Computed values

Task: estimate the AM05 result for ordered Cd0.5Zn0.5S0.75Se0.25 (Pmm2, orthorhombic).
Answer: computed band gap 1.17 eV

Q: What does GW (G0W0@r2SCAN) give for ordered Mg0.25Hg0.75Se (P-43m, cubic)?
A: The computed band gap is 0.63 eV.

Q: What does HISS give for ordered Si0.4375Ge0.5625 (P3m1, trigonal) (+2.4% strain along the [0001] axis, no transverse cell relaxation)?
A: The computed band gap is 0.92 eV.

Task: estimate the r2SCAN meta-GGA result for ZrNbCu2Si4 (P4mm, tetragonal).
Answer: computed band gap 0.00 eV